Formula & System & Functional & Remark & Charge state with the lowest formation energy at every Fermi level in the Si₀.₇₅Ge₀.₂₅ gap [e] \\
\hline
a Ge dangling bond (backed by three Si) with added H near the interface of SiO2 on relaxed Si0.75Ge0.25(001) & 0.6 Å into the Si0.75Ge0.25 from interface 2 & DFT (r2SCAN) & one site in one model; shallow levels aren't counted; a lower structure may be missing & 0.00 \\